Computed values

## Sb2Se (space group P-3m1), B_i[0], Sb-rich environment, 36 atoms per supercell
r2SCAN+D3(BJ) results
defect formation energy: 2.2 eV

## intermetallic Mg4Pt2PdAu (space group R-3m), v_Mg[0] (14-fold site), 32-atom simulation cell, with respect to the elemental phases
SevenNet-0 (machine-learned potential) results
defect formation energy: 2.2 eV

## Sr2SbSnAs (space group P-1), Sr_Sb[0], 30-atom simulation cell, with respect to the elemental phases
optB88-vdW results
remark: doubtful: it includes the strain energy of another functional's geometry
defect formation energy: 0.9 eV

## CaLaAgSi3 (calcium lanthanum silver silicide) (space group Fmmm), Si_i[0], 24-atom simulation cell, with respect to the elemental phases
SevenNet-0 (machine-learned potential) results
defect formation energy: 1.3 eV